Simulation summary

We ran MACE-MPA-0 (machine-learned potential) on Fe₅Pt₃ (space group I-4m2, No. 119) (remark: without LO-TO splitting) and found that its highest optical phonon frequency at Γ is 214 1/cm.
We ran PET-OMat-S (machine-learned potential) on ClNi₂PSb₂ (space group P2₁, No. 4) (remark: without LO-TO splitting) and found that its highest optical phonon frequency at Γ is 318 1/cm.
When BaSrCa2P2O (space group I4mm) is calculated with DD-RSH-CAM, the theoretical minimum direct band gap is 1.623 eV.
We ran rev-vdW-DF2 on SeTe₂ (space group P6₃mc, No. 186) and found that its cell volume per atom is 30.0 Å³ per atom.